Calculated properties

compound & space group & system & method & remark & result \\
\hline
RhCo4Ni & Cm & - & PW91 & - & near-Fermi-level density of states (DOS, window half-width ≈ 0.2 eV) 0.972 states/eV per atom; spin polarisation near the Fermi level -55.76 %; maximum local spin moment 1.743 μB \\
ordered Si0.5Sn0.5 & P3m1 & - & revPBE & - & near-Fermi-level density of states (DOS, window half-width ≈ 0.2 eV) 0.163 states/eV per atom \\
ScBN2 & P4/mmm & - & rSCAN & doubtful & near-Fermi-level density of states (DOS, window half-width ≈ 0.2 eV) 0.158 states/eV per atom \\
Co3Ag3Sn2 & R3m & - & LDA & - & near-Fermi-level density of states (DOS, window half-width ≈ 0.2 eV) 0.929 states/eV per atom; spin polarisation near the Fermi level -48.99 %; maximum local spin moment 1.406 μB \\
RhPtCu6 & P-6m2 & -2% isotropic strain within the (10-10) plane & PBEsol & - & near-Fermi-level density of states (DOS, window half-width ≈ 0.2 eV) 0.555 states/eV per atom \\
Ti2Ag & I4/mmm & -1% isotropic strain within the (001) plane & rev-vdW-DF2 & - & near-Fermi-level density of states (DOS, window half-width ≈ 0.2 eV) 0.807 states/eV per atom; mean Fermi speed 3.084 10⁵ m/s \\
Sn2CGe & R3m & -1.5% biaxial strain in the (10-10) plane & LDA & - & near-Fermi-level density of states (DOS, window half-width ≈ 0.2 eV) 0.160 states/eV per atom; mean Fermi speed 4.123 10⁵ m/s; total energy per atom referenced to zero strain 4.393 meV atom⁻¹; mean in-plane stress σ∥ (positive = tensile) -2.228 GPa \\
Ag3Cu3Sn2 & P-6m2 & uniaxial [1-100] strain of -1.2% & PBEsol & - & near-Fermi-level density of states (DOS, window half-width ≈ 0.2 eV) 0.264 states/eV per atom; total energy per atom referenced to zero strain 0.754 meV atom⁻¹; stress along the uniaxial loading direction (positive for tension) -1.088 GPa \\
α-zirconium & - & +3% isotropic strain within the (10-10) plane & PW91+SOC & - & near-Fermi-level density of states (DOS, window half-width ≈ 0.2 eV) 1.164 states/eV per atom \\
FeB3N4 & P-6m2 & at 1 GPa & vdW-DF-cx & - & near-Fermi-level density of states (DOS, window half-width ≈ 0.2 eV) 0.157 states/eV per atom \\
Pt5CdAs & P4/mmm & - & LDA & - & near-Fermi-level density of states (DOS, window half-width ≈ 0.2 eV) 0.451 states/eV per atom \\
Heusler MnNi2Sn & - & uniaxial ε_[110] = +2%, ε⊥ = 0 & PBEsol & - & near-Fermi-level density of states (DOS, window half-width ≈ 0.2 eV) 0.656 states/eV per atom; mean Fermi speed 4.416 10⁵ m/s; spin polarisation near the Fermi level -27.30 %; maximum local spin moment 3.509 μB; total energy per atom referenced to zero strain 3.771 meV atom⁻¹; stress along the uniaxial loading direction (positive for tension) 4.695 GPa \\
SrPtSb & P-6m2 & in the unit cell of BaPtSb & WC & doubtful: the k-mesh, or the interpolation on it, may be too coarse & near-Fermi-level density of states (DOS, window half-width ≈ 0.2 eV) 0.535 states/eV per atom; mean Fermi speed 5.559 10⁵ m/s \\
VSe2 (vanadium diselenide) & - & 2D form & PBEsol & - & near-Fermi-level density of states (DOS, window half-width ≈ 0.2 eV) 0.563 states/eV per atom; spin polarisation near the Fermi level -10.94 %; maximum local spin moment 0.549 μB \\
B2 ZnAu & - & - & r2SCAN & - & near-Fermi-level density of states (DOS, window half-width ≈ 0.2 eV) 0.226 states/eV per atom; mean Fermi speed 15.87 10⁵ m/s \\
HfNi2Si2 & I4/mmm & +3% isotropic strain within the (100) plane & PBEsol & - & near-Fermi-level density of states (DOS, window half-width ≈ 0.2 eV) 0.565 states/eV per atom; total energy per atom referenced to zero strain 19.46 meV atom⁻¹; mean in-plane stress σ∥ (positive = tensile) 7.580 GPa \\
Cu2OSe & P-4m2 & shear strain of +4.5% between the [100] and [001] directions & PBEsol & - & near-Fermi-level density of states (DOS, window half-width ≈ 0.2 eV) 0.438 states/eV per atom; mean Fermi speed 4.703 10⁵ m/s \\
ScMnCo & Imma & shear strain of +2.25% between the [010] and [001] directions & r2SCAN & not the ground state & near-Fermi-level density of states (DOS, window half-width ≈ 0.2 eV) 0.797 states/eV per atom; spin polarisation near the Fermi level -22.53 %; maximum local spin moment 1.884 μB \\
Ca2HfSnTe6 & P-3m1 & external pressure of 3 GPa & PBE & - & near-Fermi-level density of states (DOS, window half-width ≈ 0.2 eV) 0.516 states/eV per atom \\
Cu3Au-type MnZn3 & - & - & PBE & not the ground state & near-Fermi-level density of states (DOS, window half-width ≈ 0.2 eV) 0.576 states/eV per atom; mean Fermi speed 4.959 10⁵ m/s; spin polarisation near the Fermi level -30.26 %; GH 47.71 GPa; Hill Young's modulus EH 120.7 GPa; C11 121.9 GPa \\
PtCu3 & Pm-3m & external pressure of 7.5 GPa & revPBE & doubtful & near-Fermi-level density of states (DOS, window half-width ≈ 0.2 eV) 0.421 states/eV per atom; mean Fermi speed 5.600 10⁵ m/s \\
NaCl-type lanthanum arsenide & - & +4.5% equibiaxial strain in (001), other strain components zero & PBE & doubtful & near-Fermi-level density of states (DOS, window half-width ≈ 0.2 eV) 0.065 states/eV per atom \\
Nb2W5 & C2/m & -1.5% isotropic strain within the (010) plane & MS2 & - & near-Fermi-level density of states (DOS, window half-width ≈ 0.2 eV) 0.418 states/eV per atom \\
CoWS2Br2 & - & 2D form & PBE & - & near-Fermi-level density of states (DOS, window half-width ≈ 0.2 eV) 0.630 states/eV per atom; spin polarisation near the Fermi level 34.48 %; maximum local spin moment 0.548 μB \\